Calculated properties

We ran hybrid DFT (HSE06) on an O vacancy near the interface of nitrided SiO2 on 4H-SiC(11-20) (distance to interface 1 = 2.0 Å, in a-SiO₂, Si coordination number 2) (remark: one site in one model; shallow levels aren't counted) and found that its stable charge across the gap of 4H-SiC is 0.00 e.
We ran r2SCAN+rVV10 on the reaction O-H* + WF6 → O-WF5* + HF (first ligand exchange) on amorphous Al₂O₃ with 7.2 OH/nm² (1.11 nm² surface cell) (remark: one patch of a glass that a learned potential made; other bonds change too) and found that its zero-point correction to the activation barrier (from the adsorbed state) is -0.01 eV, its zero-point correction to the transition-state energy (relative to the separated reactants) is 0.05 eV, its zero-point correction to the adsorption energy before reaction is 0.06 eV and its zero-point correction to the reaction energy (from the separated reactants to the separated products) is -0.03 eV.